C interstitial at the 61.9° Σ17 (1 -5 5)/(-7 -1 1) asymmetric GB of CaF2-type CoSi₂, stability rank 35 (of 107 sites, from the most stable down) by ML interatomic potential, 0.99 solute atoms per nm² of area / DFT-r2SCAN (remark: not checked against measurements; it moved off that site as it relaxed; may depend on the cell's size) / segregation energy relative to the most stable site in bulk CoSi₂ (negative if bound) 0.00 eV